First-principles data

Compound & System & Functional & Remark & Electronic energy of the product complex relative to the separated reactants [kJ/mol] \\
\hline
Ge-Ge bond cleavage by HF in the germanium cluster model Ge(GeH$_{3}$)(OH)F-GeH$_{3}$ in water & 3 additional explicit water molecules, 1 M etchant, associative mechanism & ωB97M-V/SMD//B3LYP-D4 & this method missed its lab check & -49.0 \\
wet-etch step in which HF in water breaks the Ge-O bond of Ge(OH)$_{3}$-OSiH$_{3}$ (cluster model of the oxide formed on SiGe) & no additional explicit H2O molecules, 1 mol/L etchant, associative route & ωB97M-V/SMD//B3LYP-D4 & this method missed its lab check & -36.1 \\
aqueous-phase scission of the zirconium–oxygen bond in Zr(OH)$_{3}$-OZr(OH)$_{3}$ (a molecular model for ZrO$_{2}$) by H$_{3}$PO$_{4}$ & 4 additional explicit waters, etchant concentration 1 mol/L, via initial coordination of the entering group to the metal & ωB97M-V/SMD//B3LYP-D4 & this method missed its lab check; includes the metal's uptake of water; the metal may hold too few waters; forms with a further bridge, which can be much lower, were left out & -197.5 \\
aqueous cleavage of the Si-O bond of Si(OH)3-OB(OH)3⁻ (a cluster model of borosilicate glass) by HF2⁻ with NH4⁺ & 3 more waters included explicitly, 1 mol dm⁻³ etchant with its components already associated, proceeds associatively & ωB97M-V/SMD//B3LYP-D4 & this method missed its lab check & -76.0 \\
silicon nitride Si-N scission by HF2⁻ with NH4⁺ (aqueous, cluster model Si(OH)3-NHSi(OH)3) & reactants plus 3 explicit H2O, preformed etchant complex conc. 1 M, associative mechanism & ωB97M-V/SMD//B3LYP-D4 & this method missed its lab check & -113.3 \\
Si–F hydrolysis of SiH$_{3}$-F (aqueous, HF-assisted) & 3 additional explicit water molecules, 1 M etchant, associative mechanism & ωB97M-V/SMD//B3LYP-D4 & this method missed its lab check & -5.8 \\